| crystal | case | theory | kinetic energy of the zinc atom's motion normal to the surface at 67.01 fs into the trajectory [eV] | kinetic energy of the zinc atom's motion normal to the surface at 79.61 fs into the trajectory [eV] | kinetic energy of the zinc atom's motion normal to the surface at 97.02 fs into the trajectory [eV] | kinetic energy of the zinc atom's motion normal to the surface at 118.01 fs into the trajectory [eV] | kinetic energy of the zinc atom's motion normal to the surface at 140.33 fs into the trajectory [eV] | kinetic energy of the zinc atom's motion normal to the surface at 161.32 fs into the trajectory [eV] |
|---|---|---|---|---|---|---|---|---|
| unterminated wurtzite-phase ZnO(10-10) | recoil ejection of Zn from the surface, Zn atom 0.84 Å below the topmost atom, with 4 Zn-O bonds to the surface, 14.72 eV recoil along the outward surface normal, 1.34 nm² cell, 0 K, single trajectory | r²SCAN molecular dynamics | 4.67 | 3.47 | 2.28 | 1.91 | 1.88 | 1.76 |